B4Sb3As (P-43m) was studied in LDA (remark: doubtful: it includes the strain energy of another functional's geometry), where its energy relative to the composition-weighted average of BSb and BAs in their F-43m forms equals 42.62 meV atom⁻¹.